Calculated properties

compound, system, method, remark, result
Si(111) with a single hydrogen atom chemisorbed on each first-layer silicon atom, "etch step (*Si)SiH2F + HF(g) + H2O(g) → *SiH + H2O(g) + SiH2F2(g) (HF breaking the last Si-Si back bond, with H2O as the proton's relay), supercell cross-section 1.15 nm²", r2SCAN+rVV10, "its k-points omit Γ, so the gap may be too wide", "highest occupied level of the slab relative to the vacuum level before reaction -5.18 eV; E_LUMO (slab, before reaction, vs. vacuum) -3.75 eV; highest occupied eigenvalue of the reacted slab, referenced to the vacuum level, with no gas-phase products present -5.05 eV; lowest unoccupied eigenvalue of the reacted slab, referenced to the vacuum level, with no gas-phase products present -3.62 eV"
hydroxylated α-quartz SiO₂(0001) (9.7 geminal silanols/nm²) after adsorption of 1.4 HCl/nm², 1.44 nm^2 surface supercell, r2SCAN+rVV10, -, HOMO level of the slab relative to vacuum -8.47 eV; vacuum-aligned CBM energy of the slab -2.14 eV
"aminated monoclinic HfO₂(001) (3.8 bridging NH₂/nm², 3.8 bridging OH/nm²) after adsorption of 5.7 HF/nm²", 1.05 nm^2 surface supercell, r2SCAN+rVV10, "a rebuilt layer, which a real surface needn't reach; the starting surface has a lower form", HOMO level of the slab relative to vacuum -4.94 eV; vacuum-aligned CBM energy of the slab -0.85 eV
a-Si₃N₄ with coverages of 4.3 nm⁻² for F and 4.3 nm⁻² for NH, "etch step (*N)SiF3 + H2O(g) → *NH + SiF3(OH)(g) (H2O breaking the last Si-N back bond; once the site has reacted with 2 HF), reaction site: Si, initial bonds to F: 1.57, 1.57 and 1.58 Å, to N: 1.68 Å, bond broken: 1.68 Å, cell area: 1.16 nm²", r2SCAN+rVV10, "its edge-sharing tetrahedra may be unusually reactive; one patch of a glass that a learned potential made; one site of one small amorphous model; the reference surface relaxed to a lower form; the surface is metastable, as it has a lower form", "highest occupied eigenvalue of the reacted slab, referenced to the vacuum level, with no gas-phase products present -5.73 eV; lowest unoccupied eigenvalue of the reacted slab, referenced to the vacuum level, with no gas-phase products present -1.58 eV; outward surface dipole change per cell from before to after the step, with any gas-phase product removed 0.41 e Å"
"NH₂/H-terminated AlN(10-10) (one NH₂ per surface Al, one H per surface N)", "reaction N-AlMeCl* + NH2 → N-AlCl(CH2)* + NH3 (hydrogen abstraction by a radical; following N-H* + AlMe2Cl → N-AlMeCl* + CH4; the grafted Al is bonded to one N and one NH2 of the surface), slab area 0.93 nm² per cell", r2SCAN+rVV10, -, highest occupied level of the slab relative to the vacuum level before the reaction -5.77 eV; pre-reaction slab LUMO (vs. vacuum) -1.59 eV; Δμz per cell at the TS relative to the surface before reaction (z along the outward normal) 0.17 e Å
amorphous Al₂O₃ with 7.2×10¹⁴ OH/cm², "full inhibitor layer of 1-hexyne (bound by BuCCH + H* → C6H11*), inhibitor coverage 3.6 nm⁻² (molecules), 1.11 nm² cell", r2SCAN+rVV10, one patch of a glass that a learned potential made; sensitive to the site; the slab has a lower form; this layer may not form, E_HOMO − E_vac of the slab -4.96 eV; slab CBM position on the absolute (vacuum) energy scale -2.23 eV